| Formula | Symmetry | Theory | Modulus of rigidity [GPa] | Young's modulus [GPa] |
|---|---|---|---|---|
| F9 V2 | P2₁/c | r²SCAN+rVV10 | 16 | 37 |
| O5 Ti1 W1 | P2₁ | DFT (PBEsol) | 68 | 178 |
| Cu3 Mg16 O19 | P1 | r²SCAN+U | 116 | 284 |
| C4 Re2 Ti3 | R3̄m | r2SCAN meta-GGA | 215 | 520 |